Formula & Symmetry & Case & Theory & Remark & Result \\
\hline
ZrSn2Se6 & R-3, #148 & ε_biax = -3.6% in the (0001) plane, all other strains zero & rVV10 & without LO-TO splitting & highest phonon wavenumber at q = 0 (without LO–TO splitting) 242 cm^-1 \\
ordered BaS0.5Te0.5 & R3m, #160 & - & LDA & - & total-energy difference E − E_R-3m 52.61 meV per atom \\
LiVS3 & Cm & - & r2SCANh & - & calculated electronic band gap 1.68 eV \\
ordered ZrSi0.75Ge1.25 & Cm, #8 & - & vdW-DF-cx & doubtful: it includes the strain energy of another functional's geometry & mixing energy relative to ZrSi2 and ZrGe2 in the Cmcm structure 18.74 meV per atom \\
Ga2Co3FeCr2C2 & Fmmm, #69 & - & r²SCAN & - & volume 10.9 A^3/atom \\
ordered W0.5Mo0.5Ru & I4/mmm, #139 & - & PBEsol & - & resistivity ρ at 300 K 13.3 micro-ohm cm \\
CrRbS2 & R3m, #160 & ε_biax = +2% in the (10-10) plane, all other strains zero & PBEsol & - & magnetic moment per atom 0.75 Bohr magnetons per atom \\
RhIr & P-6m2, #187 & - & HSE06 & - & volume 13.7 A^3/atom \\